Formula; Case; Theory; Remark; Result
amorphous In-Ga-Zn-O (In:Ga:Zn = 2:3:1); "O atom (bonded to 1 In, 1 Ga and 2 Zn; 3.90 Å from the defect) at an O vacancy holding two H (charge +2; as one H on metal and a hydroxyl; the missing O was bonded to 1 In and 2 Ga; nearest metals Ga at 2.0 Å, In at 2.0 Å, Ga at 2.5 Å, Zn at 3.5 Å and Ga at 3.5 Å)"; DFT-r2SCAN; "not checked against measurements; a learned potential made the glass; without the cell's charged background, about 0.2 eV higher per unit of positive charge; with the core hole its sign may differ"; "initial-state O 1s binding energy relative to the average for oxygen in the defect-free film 0.23 eV; initial-state ΔBE(O 1s) vs. the same atom without the defect 0.04 eV"
amorphous InGaZnO4 (cooled at 270 K/ps); "O atom (bonded to 1 In and 2 Ga; 3.01 Å from the defect) at an O vacancy holding one H (charge +1; as H on metal; the missing O was bonded to 1 In, 1 Ga and 2 Zn; nearest metals Ga at 1.9 Å, Zn at 2.4 Å, Zn at 2.5 Å, In at 2.8 Å and Ga at 3.3 Å)"; DFT-r2SCAN; "not checked against measurements; a learned potential made the glass; without the cell's charged background, about 0.2 eV higher per unit of positive charge; with the core hole its sign may differ"; "initial-state O 1s binding energy relative to the average for oxygen in the defect-free film 0.22 eV; initial-state ΔBE(O 1s) vs. the same atom without the defect -0.07 eV"
amorphous In-Ga-Zn oxide (In:Ga:Zn = 2:1:1); "O atom (bonded to 1 In, 1 Ga and 1 Zn; 2.71 Å from the defect) at an O vacancy holding one H (charge +1; as H on metal; the missing O was bonded to 2 Ga and 1 Zn; nearest metals Ga at 1.8 Å, Zn at 1.9 Å, Ga at 2.6 Å, Ga at 2.7 Å and Ga at 3.7 Å)"; DFT-r2SCAN; "not checked against measurements; a learned potential made the glass; without the cell's charged background, about 0.2 eV higher per unit of positive charge; with the core hole its sign may differ"; "initial-state O 1s binding energy relative to the average for oxygen in the defect-free film 0.42 eV; initial-state ΔBE(O 1s) vs. the same atom without the defect 0.03 eV"
amorphous In-Ga-Zn-O (In:Ga:Zn = 2:2:1); "O atom (bonded to 1 In, 2 Ga and 1 Zn; to 1 In, 1 Ga and 1 Zn without the defect; 2.62 Å from the defect) at interstitial H (charge -1; as a hydroxyl; nearest metals Ga at 2.4 Å, Zn at 2.4 Å, Ga at 2.6 Å, In at 2.8 Å and Zn at 2.9 Å)"; DFT-r2SCAN; "not checked against measurements; a learned potential made the glass; it may ionize in a larger cell; metals trap two of the electrons, and in HSE06 such forms are almost never as stable as charge +1; without the cell's charged background, about 0.2 eV higher per unit of positive charge; with the core hole its sign may differ"; "initial-state O 1s binding energy relative to the average for oxygen in the defect-free film 0.40 eV; initial-state ΔBE(O 1s) vs. the same atom without the defect 0.55 eV"
amorphous In-Ga-Zn-O (In:Ga:Zn = 3:1:2); "O atom (bonded to 2 In and 1 Ga; 3.06 Å from the defect) at an O vacancy holding two H (charge 0; as two H on metals; the missing O was bonded to 4 In; nearest metals In at 1.9 Å, In at 2.2 Å, In at 2.4 Å, In at 2.4 Å and Ga at 3.4 Å)"; DFT-r2SCAN; "not checked against measurements; a learned potential made the glass; with the core hole its sign may differ"; "initial-state O 1s binding energy relative to the average for oxygen in the defect-free film -0.13 eV; initial-state ΔBE(O 1s) vs. the same atom without the defect 0.25 eV"
amorphous In-Ga-Zn oxide (In:Ga:Zn = 1:1:4); "O atom (bonded to 4 Zn; 3.49 Å from the defect) at interstitial H (charge +1; as a hydroxyl; nearest metals Zn at 2.5 Å, Zn at 2.5 Å, In at 2.6 Å, Zn at 2.7 Å and In at 2.7 Å)"; DFT-r2SCAN; "not checked against measurements; a learned potential made the glass; includes a lasting rearrangement of the glass; without the cell's charged background, about 0.2 eV higher per unit of positive charge; with the core hole its sign may differ"; "initial-state O 1s binding energy relative to the average for oxygen in the defect-free film -0.46 eV; initial-state ΔBE(O 1s) vs. the same atom without the defect 0.01 eV"
a-InGaO (In:Ga = 1:5); "O atom (bonded to 3 Ga; 2.42 Å from the defect) at interstitial H (charge -1; as H on metal; nearest metals Ga at 1.7 Å, Ga at 1.8 Å, Ga at 2.3 Å, Ga at 2.8 Å and In at 3.3 Å)"; DFT-r2SCAN; "not checked against measurements; a learned potential made the glass; usually not the lowest form at this charge; without the cell's charged background, about 0.2 eV higher per unit of positive charge; with the core hole its sign may differ"; "initial-state O 1s binding energy relative to the average for oxygen in the defect-free film -0.29 eV; initial-state ΔBE(O 1s) vs. the same atom without the defect -0.35 eV"
a-InZnO (In:Zn = 2:1); "O atom (bonded to 4 In; 2.57 Å from the defect) at interstitial H (charge -1; as a hydroxyl; nearest metals In at 2.3 Å, Zn at 2.3 Å, In at 2.4 Å, In at 2.5 Å and In at 2.9 Å)"; DFT-r2SCAN; "not checked against measurements; a learned potential made the glass; it may ionize in a larger cell; metals trap two of the electrons, and in HSE06 such forms are almost never as stable as charge +1; includes a lasting rearrangement of the glass; without the cell's charged background, about 0.2 eV higher per unit of positive charge; with the core hole its sign may differ"; "initial-state O 1s binding energy relative to the average for oxygen in the defect-free film -0.53 eV; initial-state ΔBE(O 1s) vs. the same atom without the defect 0.13 eV"
a-InZnO (In:Zn = 1:1); "O atom (bonded to 3 In and 1 Zn; 2.91 Å from the defect) at an O vacancy holding one H (charge +1; as H on metal; the missing O was bonded to 4 In; nearest metals In at 2.1 Å, In at 2.1 Å, In at 2.4 Å, In at 2.5 Å and In at 3.6 Å)"; DFT-r2SCAN; "not checked against measurements; a learned potential made the glass; without the cell's charged background, about 0.2 eV higher per unit of positive charge; with the core hole its sign may differ"; "initial-state O 1s binding energy relative to the average for oxygen in the defect-free film 0.41 eV; initial-state ΔBE(O 1s) vs. the same atom without the defect 0.06 eV"
amorphous In-Zn oxide (In:Zn = 5:1); "O atom (bonded to 3 In; 3.55 Å from the defect) at an O vacancy (charge 0; the missing O was bonded to 3 In; nearest metals In at 1.9 Å, In at 2.5 Å, In at 2.5 Å, In at 3.1 Å and In at 3.3 Å)"; DFT-r2SCAN; "not checked against measurements; a learned potential made the glass; it may ionize in a larger cell; with the core hole its sign may differ"; "initial-state O 1s binding energy relative to the average for oxygen in the defect-free film -0.08 eV; initial-state ΔBE(O 1s) vs. the same atom without the defect 0.16 eV"
amorphous In-Ga-Zn-O (In:Ga:Zn = 4:1:1); "O atom (bonded to 3 In; 2.69 Å from the defect) at an O vacancy holding one H (charge +1; as H on metal; the missing O was bonded to 2 In and 1 Ga; nearest metals In at 2.0 Å, In at 2.2 Å, Ga at 2.9 Å, In at 3.3 Å and In at 3.9 Å)"; DFT-r2SCAN; "not checked against measurements; a learned potential made the glass; includes a lasting rearrangement of the glass; without the cell's charged background, about 0.2 eV higher per unit of positive charge; with the core hole its sign may differ"; "initial-state O 1s binding energy relative to the average for oxygen in the defect-free film 0.03 eV; initial-state ΔBE(O 1s) vs. the same atom without the defect 0.16 eV"
amorphous In-Ga-Zn-O (In:Ga:Zn = 1:1:2); "O atom (bonded to 1 In, 1 Ga and 1 Zn; 3.66 Å from the defect) at interstitial H (charge +1; as a hydroxyl; nearest metals Ga at 2.4 Å, Zn at 2.5 Å, Ga at 3.2 Å, In at 3.3 Å and In at 3.6 Å)"; DFT-r2SCAN; "not checked against measurements; a learned potential made the glass; without the cell's charged background, about 0.2 eV higher per unit of positive charge; with the core hole its sign may differ"; "initial-state O 1s binding energy relative to the average for oxygen in the defect-free film 0.32 eV; initial-state ΔBE(O 1s) vs. the same atom without the defect -0.04 eV"
amorphous In-Ga oxide (In:Ga = 1:2); "O atom (bonded to 1 In and 2 Ga; to 3 Ga without the defect; 3.57 Å from the defect) at interstitial H (charge -1; as a hydroxyl; nearest metals Ga at 2.5 Å, In at 2.6 Å, Ga at 2.7 Å, In at 2.7 Å and In at 3.5 Å)"; DFT-r2SCAN; "not checked against measurements; a learned potential made the glass; metals trap two of the electrons, and in HSE06 such forms are almost never as stable as charge +1; includes a lasting rearrangement of the glass; without the cell's charged background, about 0.2 eV higher per unit of positive charge; with the core hole its sign may differ"; "initial-state O 1s binding energy relative to the average for oxygen in the defect-free film -0.87 eV; initial-state ΔBE(O 1s) vs. the same atom without the defect -1.51 eV"
a-InGaO (In:Ga = 3:1); "O atom (bonded to 2 In and 1 Ga; to 3 In and 1 Ga without the defect; 3.43 Å from the defect) at interstitial H (charge -1; as H on metal; nearest metals In at 1.8 Å, In at 2.0 Å, Ga at 2.4 Å, In at 2.9 Å and In at 3.5 Å)"; DFT-r2SCAN; "not checked against measurements; a learned potential made the glass; usually not the lowest form at this charge; includes a lasting rearrangement of the glass; without the cell's charged background, about 0.2 eV higher per unit of positive charge; with the core hole its sign may differ"; "initial-state O 1s binding energy relative to the average for oxygen in the defect-free film -0.01 eV; initial-state ΔBE(O 1s) vs. the same atom without the defect -0.53 eV"
a-InZnO (In:Zn = 1:3); "O atom (bonded to 2 In and 2 Zn; 3.07 Å from the defect) at interstitial H (charge -1; as a hydroxyl; nearest metals Zn at 2.6 Å, In at 2.7 Å, In at 2.8 Å, Zn at 2.9 Å and Zn at 2.9 Å)"; DFT-r2SCAN; "not checked against measurements; a learned potential made the glass; it may ionize in a larger cell; metals trap two of the electrons, and in HSE06 such forms are almost never as stable as charge +1; without the cell's charged background, about 0.2 eV higher per unit of positive charge; with the core hole its sign may differ"; "initial-state O 1s binding energy relative to the average for oxygen in the defect-free film 0.17 eV; initial-state ΔBE(O 1s) vs. the same atom without the defect 0.00 eV"
amorphous In-Ga oxide (In:Ga = 2:1); "O atom (bonded to 3 In and 1 Ga; 3.04 Å from the defect) at an O vacancy (charge +2; the missing O was bonded to 1 In and 2 Ga; nearest metals Ga at 2.1 Å, In at 2.4 Å, Ga at 2.6 Å, In at 3.3 Å and In at 3.3 Å)"; DFT-r2SCAN; "not checked against measurements; a learned potential made the glass; without the cell's charged background, about 0.2 eV higher per unit of positive charge; with the core hole its sign may differ"; "initial-state O 1s binding energy relative to the average for oxygen in the defect-free film 0.41 eV; initial-state ΔBE(O 1s) vs. the same atom without the defect 0.11 eV"
amorphous In-Ga-Zn-O (In:Ga:Zn = 1:3:6); "O atom (bonded to 1 Ga and 2 Zn; 3.20 Å from the defect) at interstitial H (charge -1; as H on metal; nearest metals Ga at 1.6 Å, Zn at 2.1 Å, In at 2.7 Å, Zn at 3.2 Å and Ga at 3.3 Å)"; DFT-r2SCAN; "not checked against measurements; a learned potential made the glass; usually not the lowest form at this charge; includes a lasting rearrangement of the glass; without the cell's charged background, about 0.2 eV higher per unit of positive charge; with the core hole its sign may differ"; "initial-state O 1s binding energy relative to the average for oxygen in the defect-free film -0.42 eV; initial-state ΔBE(O 1s) vs. the same atom without the defect -0.26 eV"
amorphous In-Ga-Zn-O (In:Ga:Zn = 5:1:3); "O atom (bonded to 2 In and 2 Zn; 3.51 Å from the defect) at interstitial H (charge -1; as a hydroxyl; nearest metals Zn at 2.4 Å, Zn at 2.4 Å, In at 2.7 Å, In at 2.7 Å and Ga at 2.7 Å)"; DFT-r2SCAN; "not checked against measurements; a learned potential made the glass; it may ionize in a larger cell; metals trap two of the electrons, and in HSE06 such forms are almost never as stable as charge +1; without the cell's charged background, about 0.2 eV higher per unit of positive charge; with the core hole its sign may differ"; "initial-state O 1s binding energy relative to the average for oxygen in the defect-free film -0.26 eV; initial-state ΔBE(O 1s) vs. the same atom without the defect 0.06 eV"
non-crystalline Ga2O3; "O atom (bonded to 3 Ga; 3.49 Å from the defect) at interstitial H (charge +1; as a hydroxyl; nearest metals Ga at 2.2 Å, Ga at 2.3 Å, Ga at 2.6 Å, Ga at 2.9 Å and Ga at 2.9 Å)"; DFT-r2SCAN; "not checked against measurements; a learned potential made the glass; includes a lasting rearrangement of the glass; without the cell's charged background, about 0.2 eV higher per unit of positive charge; with the core hole its sign may differ"; "initial-state O 1s binding energy relative to the average for oxygen in the defect-free film -0.39 eV; initial-state ΔBE(O 1s) vs. the same atom without the defect -0.04 eV"
amorphous In-Ga-Zn-O (In:Ga:Zn = 3:1:1); "O atom (bonded to 1 In, 1 Ga and 2 Zn; 2.86 Å from the defect) at an O vacancy holding two H (charge +2; as one H on metal and a hydroxyl; the missing O was bonded to 3 In and 1 Ga; nearest metals Ga at 1.7 Å, In at 2.3 Å, In at 2.6 Å, In at 2.9 Å and In at 3.3 Å)"; DFT-r2SCAN; "not checked against measurements; a learned potential made the glass; without the cell's charged background, about 0.2 eV higher per unit of positive charge; with the core hole its sign may differ"; "initial-state O 1s binding energy relative to the average for oxygen in the defect-free film 0.24 eV; initial-state ΔBE(O 1s) vs. the same atom without the defect 0.25 eV"
a-InGaO (In:Ga = 1:1); "O atom (bonded to 2 In and 1 Ga; 3.07 Å from the defect) at interstitial H (charge -1; as H on metal; nearest metals Ga at 1.7 Å, In at 2.0 Å, In at 2.7 Å, Ga at 3.0 Å and In at 3.6 Å)"; DFT-r2SCAN; "not checked against measurements; a learned potential made the glass; usually not the lowest form at this charge; without the cell's charged background, about 0.2 eV higher per unit of positive charge; with the core hole its sign may differ"; "initial-state O 1s binding energy relative to the average for oxygen in the defect-free film -0.48 eV; initial-state ΔBE(O 1s) vs. the same atom without the defect 0.07 eV"
a-GaZnO (Ga:Zn = 1:2); "O atom (bonded to 2 Ga and 1 Zn; 2.76 Å from the defect) at interstitial H (charge -1; as H on metal; nearest metals Zn at 1.7 Å, Zn at 1.7 Å, Zn at 2.6 Å, Ga at 2.6 Å and Zn at 3.4 Å)"; DFT-r2SCAN; "not checked against measurements; a learned potential made the glass; usually not the lowest form at this charge; without the cell's charged background, about 0.2 eV higher per unit of positive charge; with the core hole its sign may differ"; "initial-state O 1s binding energy relative to the average for oxygen in the defect-free film -0.04 eV; initial-state ΔBE(O 1s) vs. the same atom without the defect -0.26 eV"
amorphous In-Ga-Zn-O (In:Ga:Zn = 5:1:6); "O atom (bonded to 1 In and 3 Zn; 3.57 Å from the defect) at an O vacancy (charge 0; the missing O was bonded to 2 In and 2 Zn; nearest metals In at 1.4 Å, Zn at 2.2 Å, Zn at 2.6 Å, Zn at 2.6 Å and In at 2.7 Å)"; DFT-r2SCAN; "not checked against measurements; a learned potential made the glass; with the core hole its sign may differ"; "initial-state O 1s binding energy relative to the average for oxygen in the defect-free film 0.38 eV; initial-state ΔBE(O 1s) vs. the same atom without the defect 0.09 eV"
amorphous In-Ga-Zn-O (In:Ga:Zn = 1:2:1); "O atom (bonded to 1 In, 1 Ga and 2 Zn; 3.45 Å from the defect) at interstitial H (charge -1; as H on metal; nearest metals Ga at 1.7 Å, Zn at 1.7 Å, Ga at 2.5 Å, Zn at 2.7 Å and Ga at 3.0 Å)"; DFT-r2SCAN; "not checked against measurements; a learned potential made the glass; usually not the lowest form at this charge; includes a lasting rearrangement of the glass; without the cell's charged background, about 0.2 eV higher per unit of positive charge; with the core hole its sign may differ"; "initial-state O 1s binding energy relative to the average for oxygen in the defect-free film 0.12 eV; initial-state ΔBE(O 1s) vs. the same atom without the defect -0.01 eV"
a-InZnO (In:Zn = 1:2); "O atom (bonded to 1 In and 3 Zn; 3.18 Å from the defect) at an O vacancy holding two H (charge +2; as one H on metal and a hydroxyl; the missing O was bonded to 2 In and 2 Zn; nearest metals Zn at 1.9 Å, In at 2.0 Å, In at 2.3 Å, Zn at 3.0 Å and Zn at 3.5 Å)"; DFT-r2SCAN; "not checked against measurements; a learned potential made the glass; without the cell's charged background, about 0.2 eV higher per unit of positive charge; with the core hole its sign may differ"; "initial-state O 1s binding energy relative to the average for oxygen in the defect-free film 0.62 eV; initial-state ΔBE(O 1s) vs. the same atom without the defect 0.08 eV"
amorphous In-Ga-Zn-O (In:Ga:Zn = 2:1:3); "O atom (bonded to 1 In, 1 Ga and 2 Zn; 3.83 Å from the defect) at an O vacancy holding one H (charge -1; as H on metal; the missing O was bonded to 2 In, 1 Ga and 1 Zn; nearest metals In at 2.1 Å, Zn at 2.1 Å, Ga at 2.1 Å, In at 2.2 Å and Zn at 3.3 Å)"; DFT-r2SCAN; "not checked against measurements; a learned potential made the glass; metals trap two of the electrons, and in HSE06 such forms are almost never as stable as charge +1; includes a lasting rearrangement of the glass; without the cell's charged background, about 0.2 eV higher per unit of positive charge; with the core hole its sign may differ"; "initial-state O 1s binding energy relative to the average for oxygen in the defect-free film 0.07 eV; initial-state ΔBE(O 1s) vs. the same atom without the defect -0.33 eV"
amorphous In-Ga-Zn-O (In:Ga:Zn = 3:2:1); "O atom (bonded to 1 In, 2 Ga and 1 Zn; 1.85 Å from the defect) at interstitial H (charge -1; as a hydroxyl; nearest metals Zn at 2.3 Å, Ga at 2.5 Å, In at 2.7 Å, In at 2.7 Å and In at 2.7 Å)"; DFT-r2SCAN; "not checked against measurements; a learned potential made the glass; it may ionize in a larger cell; metals trap two of the electrons, and in HSE06 such forms are almost never as stable as charge +1; includes a lasting rearrangement of the glass; without the cell's charged background, about 0.2 eV higher per unit of positive charge; with the core hole its sign may differ"; "initial-state O 1s binding energy relative to the average for oxygen in the defect-free film 0.08 eV; initial-state ΔBE(O 1s) vs. the same atom without the defect -0.06 eV"
amorphous Ga-Zn oxide (Ga:Zn = 1:1); "O atom (bonded to 1 Ga and 3 Zn; 3.50 Å from the defect) at an O vacancy (charge +2; the missing O was bonded to 1 Ga and 3 Zn; nearest metals Zn at 2.0 Å, Zn at 2.3 Å, Zn at 2.5 Å, Ga at 3.2 Å and Ga at 3.2 Å)"; DFT-r2SCAN; "not checked against measurements; a learned potential made the glass; includes a lasting rearrangement of the glass; without the cell's charged background, about 0.2 eV higher per unit of positive charge; with the core hole its sign may differ"; "initial-state O 1s binding energy relative to the average for oxygen in the defect-free film 0.88 eV; initial-state ΔBE(O 1s) vs. the same atom without the defect 0.42 eV"
a-HfO2/a-InGaZnO4 stack; model's only O atom bonded to two Ga, one Hf and one In in the amorphous InGaZnO4 in a stack; PBEsol on HSE06 geometries; "atoms' shifts narrowly missed their lab check; one small model of the interface"; initial-state O 1s binding energy minus the mean value inside amorphous InGaZnO4 0.06 eV